(100) Sc4ZrO surface [C2/c], a half-occupied layer of O termination above Sc by DFT-r2SCAN → displacement of surface oxygen atoms away from the middle of the slab -0.38 Å
(001) LaCu2Ge2 surface [I4/mmm], a half-occupied layer of La termination above Ge by DFT-r2SCAN → displacement of surface lanthanum atoms away from the middle of the slab -0.37 Å
(100) Ti2MoC3 surface [Pnma], MoC (out of Ti2MoC3) termination above Ti2C2 (out of Ti2MoC3), Ti2MoC3 and Ti2MoC3 by DFT-r2SCAN → displacement of surface molybdenum atoms away from the middle of the slab -0.28 Å, displacement of surface carbon atoms away from the middle of the slab -0.06 Å
(001) LaSe2 surface [P4/nmm], Se termination above La by r2SCAN+rVV10 → displacement of surface selenium atoms away from the middle of the slab 0.07 Å
(001) KNaEuNbO5 surface [P4/nmm], a half-occupied layer of K termination above O by DFT-r2SCAN → displacement of surface potassium atoms away from the middle of the slab -0.37 Å
(100) La3B2N4 surface [Immm], La3B2N4 termination above La3B2N4 by DFT-r2SCAN → displacement of surface boron atoms away from the middle of the slab 0.07 Å, displacement of surface nitrogen atoms away from the middle of the slab -0.13 Å
(10-1) ScAs3S6 surface [P21/m], As termination above S and S by r2SCAN+rVV10 → displacement of surface arsenic atoms away from the middle of the slab 0.05 Å
chromatite (CaCrO4), (101) slab, O termination above Cr, O and 2 O by DFT-r2SCAN → displacement of surface oxygen atoms away from the middle of the slab -0.08 Å
(010) Cs2HgI4 surface [P21/m], I termination above Cs2HgI2 by r2SCAN+rVV10 → displacement of surface iodine atoms away from the middle of the slab 0.01 Å
SrBiSe2F [P4/nmm], (112) surface, ending in Se (out of SrSe) over Bi, half a plane of F, Se, Sr (out of SrSe) and SrSe by r2SCAN+rVV10 → displacement of surface selenium atoms away from the middle of the slab -0.17 Å
(001) NbSiP surface [P4/nmm], P termination above Nb by DFT-r2SCAN → displacement of surface phosphorus atoms away from the middle of the slab -0.07 Å
Ag2ZrTe3 [C2/m], (100) surface, ending in Ag over Te by r2SCAN+rVV10 → displacement of surface silver atoms away from the middle of the slab -0.30 Å
(100) Tl2Te3 surface [C2/c], a half-occupied layer of Te termination above Tl by r2SCAN+rVV10 → displacement of surface tellurium atoms away from the middle of the slab -0.28 Å
HgZn3S4 [Pmn21], (010) surface, ending in Zn2S2 over S by DFT-r2SCAN → displacement of surface zinc atoms away from the middle of the slab -0.55 Å, displacement of surface sulfur atoms away from the middle of the slab 0.14 Å
(102) YScAl2 surface [P4/mmm], Al termination above YSc by DFT-r2SCAN → displacement of surface aluminum atoms away from the middle of the slab -0.12 Å
(10-10) ZnS surface [P63mc], Zn7S7 termination above Zn6S6 by DFT-r2SCAN → displacement of surface sulfur atoms away from the middle of the slab 0.23 Å